First-principles data

Task: estimate the r²SCAN+rVV10 result for Bi₅InNb₃ in P6/mmm, no. 191.
Answer: mean Bader charge (Nb) 0.59 e, mean Bader charge (In) 0.38 e and mean Bader charge (Bi) -0.43 e